Simulation summary

Formula & Case & Functional & Remark & E_f + E_m (lowest formation energy, long-range migration barrier), q = +1 [eV] \\
\hline
a-In-W-Zn-O (In:W:Zn = 3:1:2) containing an H_i defect & 155-atom supercell, sample 4, E_F at the CBM, referenced to ½H2 & DD-PBE0 & a learned potential made the glass; the activation energy is too high, to judge by measurements on In-Ga-Zn oxides & 0.93 \\
interstitial H in non-crystalline In-Si oxide of metal ratio In:Si = 14:1 & sample mean, E_F at the conduction-band edge, referenced to ½H2 & hybrid DFT (HSE06) & a learned potential made the glass; the activation energy is too high, to judge by measurements on In-Ga-Zn oxides & -0.25 \\
a-In-Ga-Zn-O (In:Ga:Zn = 4:1:1) containing an H_i defect & 174-atom supercell, sample 2, E_F at the CBM, referenced to ½H2 & hybrid DFT (HSE06) & a learned potential made the glass; the activation energy is too high, to judge by measurements & 0.04 \\
H_i in a-InGaSnZnO (In:Ga:Sn:Zn = 2:1:1:2) & 145-atom supercell, sample 3, E_F at the CBM, referenced to ½H2 & hybrid DFT (HSE06) & a learned potential made the glass; the activation energy is too high, to judge by measurements on In-Ga-Zn oxides & 0.11 \\
interstitial H in non-crystalline Sn-Zn oxide of metal ratio Sn:Zn = 1:1 & sample mean, E_F at the conduction-band edge, referenced to ½H2 & DD-PBE0 & a learned potential made the glass; the activation energy is too high, to judge by measurements on In-Ga-Zn oxides & 0.37 \\